Computed values

At the PBE+D3(BJ) level, WMo2VS8 (Cm, #8) shows a unit-cell edge length a of 24.39 angstrom, a b-axis lattice constant of 3.150 angstrom, a lattice parameter c of 5.461 angstrom, a theoretical density of 5.550 g/cc, a mean NN distance of 2.376 angstrom and a β angle of the conventional unit cell of 102.9 °.
According to PBEsol, Pt3PdSi4 (Pm, #6) has a unit-cell edge length a of 5.556 angstrom, a b-axis lattice constant of 3.590 angstrom and a lattice parameter c of 5.939 angstrom.
According to r2SCAN+D3(BJ), WTaS3Se (P3m1, #156) has a unit-cell edge length a of 3.276 angstrom and a lattice parameter c of 24.98 angstrom.
At the PBEsol level, the point defect S_{N} (next to 3 Al and 1 Ga) in ordered Ga1.5Al0.5NP (P3m1, #156) (substitution level 1/8) shows a unit-cell edge length a of 3.548 angstrom, a lattice parameter c of 11.69 angstrom, a mean distance between the dopant and its 4 nearest neighbours of 2.417 angstrom and a volumetric strain based on volume per atom of 4.306 %.
At the r2SCAN level, the point defect Bi_{Sn} (next to 3 S and 3 Se) in ordered SnS1.25Se0.75 (R3m, #160) (substitution level 1/8) shows a unit-cell edge length a of 7.498 angstrom, a lattice parameter c of 18.89 angstrom, a mean distance between the dopant and its 6 nearest neighbours of 2.798 angstrom and a volumetric strain based on volume per atom of 2.009 %.
At the PBEsol level, WPb2 (P6222) shows a unit-cell edge length a of 5.449 angstrom, a lattice parameter c of 7.546 angstrom, a theoretical density of 15.36 g/cc, a mean NN distance of 2.955 angstrom and a min. internuclear distance of 2.955 angstrom.
According to PBE, ordered PtGe0.5Si0.5 (Pmma, #51) has a unit-cell edge length a of 4.971 angstrom, a b-axis lattice constant of 4.976 angstrom, a lattice parameter c of 5.059 angstrom, a theoretical density of 13.03 g/cc, a mean NN distance of 2.508 angstrom and a min. internuclear distance of 2.503 angstrom.
At the PBE level, the point defect Ge_{In} in ordered In0.5GaAl0.5O3 (R3, #146) (substitution level 1/4) shows a unit-cell edge length a of 5.120 angstrom, a lattice parameter c of 13.81 angstrom, a mean distance between the dopant and its 6 nearest neighbours of 2.115 angstrom and a volumetric strain based on volume per atom of -0.579 %.
At the PBEsol level, RuNbO4 (Cmmm, #65) shows a unit-cell edge length a of 6.487 angstrom, a b-axis lattice constant of 6.588 angstrom, a lattice parameter c of 3.084 angstrom, a theoretical density of 6.500 g/cc, a mean NN distance of 1.994 angstrom and an average distance between Ru and its 6 nearest neighbours of 1.994 angstrom.
According to PBE, BeCo2O3 (Imm2, #44) has a unit-cell edge length a of 2.937 angstrom, a b-axis lattice constant of 9.092 angstrom and a lattice parameter c of 4.362 angstrom.
According to PBE, Ge3N4 (I-43d, #220) has a unit-cell edge length a of 6.897 angstrom.
According to PBE, the point defect Ni_{Ti} (site 1 of 2) in BaSr2Ti3O9 (P-3m1, #164) (11.1% Ni-doped) has a unit-cell edge length a of 5.608 angstrom, a lattice parameter c of 6.853 angstrom, a mean distance between the dopant and its 6 nearest neighbours of 1.943 angstrom and a volumetric strain based on volume per atom of -0.770 %.
At the r2SCAN level, the point defect N_{C} (site 4 of 5) in Al4HfZrC5 (R3m, #160) (substitution level 1/15) shows a unit-cell edge length a of 3.315 angstrom, a lattice parameter c of 40.84 angstrom, a mean distance between the dopant and its 5 nearest neighbours of 2.050 angstrom and a volumetric strain based on volume per atom of -0.933 %.
According to PBE+D3(BJ), WSeS (C2/m, #12) has a unit-cell edge length a of 25.64 angstrom, a b-axis lattice constant of 3.216 angstrom and a lattice parameter c of 5.558 angstrom.
At the LDA level, the point defect Sb_{Si} (site 1 of 2) in ordered Sn1.5Ge0.5SiN4 (Pm, #6) (substitution level 1/4) shows a unit-cell edge length a of 8.109 angstrom, a b-axis lattice constant of 3.241 angstrom, a lattice parameter c of 8.362 angstrom, a mean distance between the dopant and its 4 nearest neighbours of 2.012 angstrom and a volumetric strain based on volume per atom of 4.054 %.
At the rev-vdW-DF2 level, NbWSe2Te2 (P-6m2) shows a unit-cell edge length a of 3.494 angstrom and a lattice parameter c of 13.32 angstrom.
According to PBEsol, Mg4GaBi (R-3m, #166) has a unit-cell edge length a of 4.659 angstrom and a lattice parameter c of 23.70 angstrom.
At the PBEsol level, Rb substituting for K in antifluorite K2PtCl6 (1 in 8) shows a unit-cell edge length a of 9.733 angstrom, a mean distance between the dopant and its 12 nearest neighbours of 3.468 angstrom and a volumetric strain based on volume per atom of 0.677 %.
According to PBE, the point defect Ga_{Cd} (site 1 of 3) in ordered Cd0.5Zn0.5O (P3m1, #156) (substitution level 1/9) has a unit-cell edge length a of 3.440 angstrom, a lattice parameter c of 16.82 angstrom, a mean distance between the dopant and its 4 nearest neighbours of 1.892 angstrom and a volumetric strain based on volume per atom of -1.855 %.
According to r2SCAN, the point defect O_{N} in a sheet of BN (substitution level 1/16) has a unit-cell edge length a of 2.503 angstrom, a z_max − z_min of the atomic positions of 0.000 angstrom, a mean distance between the dopant and its 3 nearest neighbours of 1.497 angstrom and a relative variation of the area per atom of 0.114 %.
According to PBEsol, the point defect B_{C} in MAX-phase Ta2GaC (substitution level 1/8) has a unit-cell edge length a of 3.103 angstrom, a lattice parameter c of 13.51 angstrom, a mean distance between the dopant and its 6 nearest neighbours of 2.193 angstrom and a volumetric strain based on volume per atom of 0.508 %.
At the PBEsol level, Ti5CN4 (R-3m) shows a unit-cell edge length a of 2.986 angstrom and a lattice parameter c of 36.62 angstrom.
At the PBEsol level, a nanosheet of Al3InGa2TeSe5 shows a unit-cell edge length a of 3.834 angstrom, a b-axis lattice constant of 10.12 angstrom, a mean NN distance of 2.480 angstrom, a z_max − z_min of the atomic positions of 5.197 angstrom, an average distance between In and its 4 nearest neighbours of 2.644 angstrom and an average distance between Al and its 4 nearest neighbours of 2.513 angstrom.
According to PBEsol, RhAl5 (Amm2, #38) has a unit-cell edge length a of 4.432 angstrom, a b-axis lattice constant of 2.963 angstrom and a lattice parameter c of 13.80 angstrom.